Q: What does r²SCAN give for Ti₆GeSb₂ in P6̄2m?
A: The σ_abs/V for a small spherical nanoparticle in water at λ = 400–700 nm is 17 μm²/μm³ and the σ_abs/V for a small spherical nanoparticle in water at λ = 700–1350 nm is 4.0 μm²/μm³.

Q: What does r2SCAN+rVV10 give for Tl3PaPu3S8 in R-3m?
A: The energy above the convex hull is 36 meV per atom, the cohesion energy is 4.89 eV/atom, the D_calc is 7.09 g/cc and the E_form (SOC) is -1.534 eV/atom.

Q: What does r2SCAN+rVV10 give for C₁₄H₁₅NO₂S in P1̄?
A: The volume is 9.3 Å³/atom.

Task: estimate the r²SCAN result for La₃Cu₃Si in C2/m.
Answer: plasma energy ħω_p 2.06 eV, RMS Fermi velocity 2.44 ×10⁵ m/s, figure of merit ρ_0λ 30.9 ×10⁻¹⁶ Ω m², minimum plasma energy ħω_p 1.79 eV, maximum plasma frequency 2.50 eV and ρλ along the most favorable axis 21.8 ×10⁻¹⁶ Ω m²